Simulation summary

VMnFe4 [F-43m], on the lattice of VMoFe4
functional: PET-OMat-S (machine-learned potential)
bulk elastic modulus: 141 GPa

ZrTiAs2Se2 [C2/m]
functional: PET-OMAD-S (machine-learned potential)
bulk elastic modulus: 94 GPa

Lu<sub>2</sub>TiNbO<sub>7</sub> [Cm, No. 8]
functional: MACE-MPA-0 (machine-learned potential)
bulk elastic modulus: 98 GPa

La<sub>2</sub>Ir<sub>4</sub>GaGe<sub>3</sub> [P-4m2, No. 115]
functional: SevenNet-0 (machine-learned potential)
bulk elastic modulus: 131 GPa

Ga<sub>4</sub>AlSb<sub>2</sub>As<sub>3</sub> [Imm2, No. 44]
functional: PET-MAD-S 1.6 (machine-learned potential)
bulk elastic modulus: 58 GPa

YAgAl [Imm2, No. 44]
functional: PET-OMat-S (machine-learned potential)
bulk elastic modulus: 73 GPa

Fe<sub>3</sub>CoPtNi<sub>7</sub> [Pmm2, No. 25]
functional: PET-OMat-S (machine-learned potential)
bulk elastic modulus: 121 GPa

TiNi4 [R-3m]
functional: PBEsol
bulk elastic modulus: 192 GPa

LaRu<sub>2</sub>Ge [Cmcm, No. 63]
functional: PET-MAD-S 1.6 (machine-learned potential)
bulk elastic modulus: 119 GPa

VPb<sub>2</sub> [P6<sub>2</sub>22, No. 180]
functional: MACE-MPA-0 (machine-learned potential)
remark: not the ground state; doubtful: it relaxed to a cell whose proportions differ from the given one's by over 8%
bulk elastic modulus: 41 GPa

Ba<sub>3</sub>BiAs<sub>4</sub> [Immm, No. 71]
functional: SevenNet-l3i5 (machine-learned potential)
bulk elastic modulus: 35 GPa

CoRuF<sub>6</sub> [P312, No. 149]
functional: MACE-MPA-0 (machine-learned potential)
bulk elastic modulus: 52 GPa